formula; space group; case; theory; remark; result
MoF5 on B-precovered Mo(110) (23.2 B/nm²); -; surface cell area 1.12 nm²; rev-vdW-DF2; a ligand has nearly left the adsorbed molecule; "net atoms-in-molecules (AIM) charge of the adsorbate -1.02 e; work function change upon adsorption, ΔΦ 0.65 eV; highest harmonic vibrational frequency of the adsorbate 652 cm-1"
SiF(OSiH3) + F channel of gas-phase SiF2(OSiH3) dissociation; -; -; ωB97M-V//ωB97X-D3(BJ); not checked against measurements; bond dissociation energy at 0 K 4.35 eV
RuO2/GaN/RuO2 stack in short circuit ((0001)-oriented wurtzite film, O-terminated (101) electrodes); -; 8 cation planes thick, rutile RuO2 strained to fit the film, single domain, at the interface that the polarization points away from; r²SCAN+rVV10; "not checked against measurements; the electrode is strained by up to 5.2%; an electrode reconstructed; an interface reacted"; "interfacial Ga–Ru contact density (Ga in the film, Ru in the electrode) 7.1 per nm²; shortest Ga(film)–Ru(electrode) distance 2.95 Å; average length of interfacial contacts between Ga atoms of the film and Ru atoms of the electrode 3.08 Å"
low-density a-InGaZnO4 model with ρ = 4.75 g·cm⁻³; -; "O atom (bonded to 3 In and 1 Zn; 3.02 Å from the defect) at an O vacancy holding one H (charge +1; as H on metal; the missing O was bonded to 1 In, 1 Ga and 1 Zn; nearest metals In at 2.0 Å, Zn at 2.0 Å, Ga at 3.4 Å, In at 3.6 Å and Zn at 4.1 Å)"; HSE06 on r²SCAN geometries; "such values missed their lab check; a learned potential made the glass"; oxygen-17 quadrupolar coupling C_Q 2.61 MHz
fluorinated m-HfO2(-111) slab with F coverage of 18.3 nm⁻²; -; one impact of a neutral 35 eV Ar atom, incident along the normal, aimed at a point 0.1 Å from the highest Hf atom, on a line that passes 0.54 Å from F 1.8 Å above the top and 0.10 Å from Hf at the top, slab at 0 K, depths below the host's highest atom, negative above it; r²SCAN molecular dynamics; one trajectory, not a mean; "depth of the projectile at t = 1 fs -4.95 Å; depth of the projectile at t = 6 fs -4.30 Å; depth of the projectile at t = 11 fs -3.65 Å; depth of the projectile at t = 16.5 fs -3.01 Å; depth of the projectile at t = 19.1 fs -2.77 Å; depth of the projectile at t = 24.9 fs -2.38 Å"
OH-terminated α-cristobalite SiO2(101) with 4.9 single Si-OH groups per nm²; -; "band of the bend of OH bonded to Si (the lower in wavenumber of 2 such; one mode per cell) at the reacting site before the step O-H* + Hf(OMe)4 → O-Hf(OMe)3* + MeOH, cell area 1.6 nm²"; rev-vdW-DF2; not checked against measurements; IR band intensity per simulation cell (electric field along the surface normal) 160 km/mol
fcc Ir(221) with a flat, clean surface; -; primitive surface cell; PBEsol+SOC + Boltzmann transport; the same calculation in r2SCAN missed its lab check; "drift-momentum loss fraction 1 − p on electron scattering (specular = 0) 0.682; current-direction-averaged slope of film resistivity versus inverse thickness per surface, thick-film limit 4.64 μΩ cm nm; excess resistivity × film thickness per surface, thick-film limit, for current flow along [1-10] 3.49 μΩ cm nm; excess resistivity × film thickness per surface, thick-film limit, for current flow along [11-4] 5.79 μΩ cm nm; fraction of drift momentum lost in electron scattering, 1 - p, before relaxation (0 if specular) 0.667; Δρ·d per surface, thick-film limit, p = 0 6.80 μΩ cm nm"
N at the symmetric tilt GB in hcp Ru with boundary plane (11-24) and tilt axis [1-100]; -; interstitial occupancy, solute areal density of 3.1×10¹⁴ cm⁻²; r²SCAN + Landauer transport; "this method missed its lab check on pure metals' clean boundaries; may not be converged"; "change in specific resistance relative to the clean grain boundary -0.14 fΩ m²; ASR (area-specific resistance) 0.602 fΩ m²; mean electron reflectance 51.5 %; areal Landauer conductance 0.8548 ×10¹⁵ S/m²"
wurtzite GaN; P63mc; Pd on Ga's site; DD-RSH-CAM; "less sure for a partly filled d or f shell; a charge may not be stable"; "ε(2+/1+) − Ev 0.24 eV; Ec − ε(2+/1+) 3.39 eV; ε(1-/2-) − Ev 3.42 eV; Ec − ε(1-/2-) 0.22 eV"
clean TiN(100) surface; -; "reaction MoO2Cl2 → MoO2Cl* + Cl* at a full inhibitor layer of butanal (bound by butanal → C4H7O* + ½ H2; 5.6 per nm²), 1.78 nm² supercell"; rev-vdW-DF2//r²SCAN+rVV10; "not checked against measurements; from a constrained structure, not a true saddle; the top may be a constrained point on the way into the layer"; "apparent barrier (transition state vs. separated reactants) 0.52 eV; transition-state energy difference between the inhibited and uninhibited surfaces (inhibited − uninhibited, each at its best site) 3.77 eV"
β-Si3N4(0001) with 6.0 NH2 and 6.0 NH per nm²; -; reaction N-H* + ZrCl4 → N-ZrCl3* + HCl (first ligand exchange), 1.50 nm² cell; r²SCAN+rVV10; other bonds change too; "zero-point energy correction to the activation energy from the adsorbed state -0.13 eV; zero-point correction to E_ads before reaction 0.05 eV"
an isolated pair of neutral Kr and Sn atoms; -; lowest electronic state found, spin-unrestricted; scalar-relativistic r²SCAN; -; "excess of α over β electrons at an interatomic distance of 2.2 Å 2; excess of α over β electrons at an interatomic distance of 2.4 Å 2; excess of α over β electrons at an interatomic distance of 2.6 Å 2; excess of α over β electrons at an interatomic distance of 2.8 Å 2; excess of α over β electrons at an interatomic distance of 3 Å 2; excess of α over β electrons at an interatomic distance of 3.25 Å 2"
gaseous MoBr(CO); -; name: bromo(carbonyl)molybdenum; ωB97X-D3(BJ); -; "R_Mo–Br 2.456 Å; R_Mo–C 2.107 Å; angle subtended at Mo by Br and C 180 deg"
stack of α-In2Se3-type In2S3 (fourfold side up), α-In2Se3-type In2S3 (fourfold side up) and α-In2Se3-type In2S3 (fourfold side down) (bottom to top) in AcBbA BaCcB CaAbC stacking; -; atomic planes listed from the bottom, A/B/C for anions and a/b/c for cations; LDA; "not checked against measurements; rough, as the gap is nearly or fully closed"; "vdW gap d_vdW between layers 1 and 2 from the bottom (atomic plane to atomic plane) 2.852 Å; vdW gap d_vdW between layers 2 and 3 from the bottom (atomic plane to atomic plane) 2.824 Å"
Si; -; substitutional carbon adjacent to a cobalt interstitial, charge 0, C2v symmetry, local vibrational mode: the 2nd highest of 3 found about its light atoms; RPBE at r²SCAN's lattice; further local modes may be missing; harmonic frequency calculated in the 64-atom host supercell with one k-point 604 cm-1
gaseous TeF; -; name: tellurium monofluoride; ωB97X-D3(BJ); -; "ZPE correction 0.040 eV; harmonic frequency ωe 639 cm-1"
NF3/AlN(10-10), clean surface; -; coverage 1.08 × 10¹⁴ cm⁻², molecular state; rev-vdW-DF2//r²SCAN+rVV10; "not checked against measurements; at best metastable, as a reacted form is lower in r2SCAN+rVV10"; E_ads (negative for stable adsorption) -0.38 eV
gaseous Si(NMe2); -; name: (dimethylamido)silicon; ωB97X-D3(BJ); -; "Hirshfeld charge on Si 0.06 e; net charge on the dimethylamino ligand from Hirshfeld population analysis -0.06 e; Hirshfeld atomic spin population of silicon 0.87; Hirshfeld spin on the dimethylamide ligand 0.13"
gaseous tricarbonyl(2,3-dimethylbutadiene)ruthenium (Ru(dmbd)(CO)3); -; "C atom (bonded to O and Ru; one of 3 alike), free molecule"; RPBE ΔSCF on r²SCAN+rVV10 geometries; its lab check passed, but lacked some of these elements; "C 1s ionization potential (IP, relative to vacuum, aligned to one experimental line) 292.69 eV; ΔEB(C 1s) relative to C bound to 4 H in CH4(g) 1.85 eV"
Al(C2H5)I2 on Al/Sc-terminated Al3Sc(111); -; -; detailed balance with unit sticking on r²SCAN+rVV10//rev-vdW-DF2; "the same calculation in rev-vdW-DF2 missed its lab check on binding energies; some starts fell apart, so it may be short-lived"; "log10 k_des (s⁻¹) at 200 °C -7.1; log10 k_des (s⁻¹) at 300 °C -2.8; log10 k_des (s⁻¹) at 400 °C 0.2"